We ran r2SCAN on Ag₂Ca₃Ge₄ (space group C2/m, No. 12) and found that its unscreened intraband plasma energy is 3.14 eV, its lowest principal unscreened plasma frequency is 2.09 eV, its lowest plasmon frequency is 12.91 eV, its solar-weighted absorptance of an optically thick sample is 52 %, its visible light transmittance of a 10 nm film is 33 % and its spectral width of the hyperbolic regime is 0.00 eV.

When Ir₃SnBa₂O₁₂ (space group C2, No. 5) is calculated with HSE06, the calculated energy gap is 1.11 eV.

We ran r2SCAN on MoWNb (space group Fmm2, No. 42) and found that its Re(ε) at 633 nm is -4.0 and its ε_2 at 633 nm is 26.

When rutile MgF2 (space group P42/mnm) is calculated with r²SCAN + spin-orbit coupling, the SOC-induced valence-band spin splitting is 0.00 meV, the valence-band spin-splitting strength α_v is 0.00 eV Å, the spin splitting of the conduction band is 0.00 meV and the conduction-band spin-splitting coefficient α is 0.00 eV Å.

When Cs2NaVS4 (space group P21/m) is calculated with r²SCAN+rVV10, the hole effective mass along the b axis is 0.76 m_0, the effective mass of holes at an angle of 12° to [101] is 3.0 m_0 and the effective mass of holes at an angle of 6° to [101̄] is 7.8 m_0.

We ran r²SCAN+U on MoZnF₅ (space group P2₁/c, No. 14) and found that its Zn 3d orbital occupancy per atom is 9.9, its band center ε_3d − E_VBM of occupied Zn states is -4.94 eV, its Mo 4d orbital occupancy per atom is 3.8, its band center ε_4d − E_VBM of occupied Mo states is -2.50 eV, its F 2p orbital occupancy per atom is 5.7 and its band center ε_2p − E_VBM of occupied F states is -4.57 eV.

We ran r²SCAN+rVV10 on La4PtSeS2 (space group P2/m) and found that its bulk modulus K is 77 GPa.

We ran r2SCAN on Ga₃InZn₃ (space group P6₃/mmc, No. 194) and found that its unscreened intraband plasma energy is 6.87 eV, its lowest principal unscreened plasma frequency is 6.09 eV, its lowest plasmon frequency is 12.63 eV, its plasmonic quality factor −ε_1/ε_2 at 633 nm is 1.5, its solar-weighted absorptance of an optically thick sample is 15 % and its visible light transmittance of a 10 nm film is 10 %.

When Ga5Al6 (space group C2/m) is calculated with r2SCAN, the density of states at the Fermi level is 0.37 per eV per atom.

We ran r2SCAN on AgNiBa₆ (space group P3̄1c, No. 163) and found that its Ba 5p orbital occupancy per atom is 6.0, its barium 5p band centre (filled states only, Fermi level at zero) is -14.55 eV, its Ni 3d orbital occupancy per atom is 9.2, its nickel 3d band centre (filled states only, Fermi level at zero) is -1.50 eV, its Ag 4d orbital occupancy per atom is 9.9 and its silver 4d band centre (filled states only, Fermi level at zero) is -5.09 eV.

When the 119Sn Mössbauer spectrum of SnY₂Se₄ (space group Cmcm, No. 63) is calculated with r²SCAN+rVV10, the δ_IS (Sn, rel. to CaSnO₃ or SnO₂) is 3.89 mm/s, the quadrupole splitting (QS) at the Sn site is -1.55 mm/s, the V_zz at the Sn nucleus is 18.7 ×10²¹ V/m² and the (V_xx − V_yy)/V_zz at the Sn site is 0.10.

When IrBaSi₂ (space group R3̄m, No. 166) is calculated with r2SCAN, the interband part of Im ε(ω) at a photon energy of 0.5 eV is 46, the interband part of Im ε(ω) at a photon energy of 0.75 eV is 33, the interband part of Im ε(ω) at a photon energy of 1 eV is 30, the interband part of Im ε(ω) at a photon energy of 1.25 eV is 20, the interband part of Im ε(ω) at a photon energy of 1.5 eV is 11 and the interband part of Im ε(ω) at a photon energy of 2 eV is 6.8.